Simulation summary

C2H2 adsorbed on bare Ir(111) (coverage 0.98 per nm², intact) was studied in r2SCAN+rVV10, where its shortest interfacial C-Ir bond, adsorbate C to substrate Ir equals 2.02 Å, its largest Δr(C–C) upon adsorption equals 0.206 Å and its largest adsorption-induced change in C-H bond length equals 0.026 Å.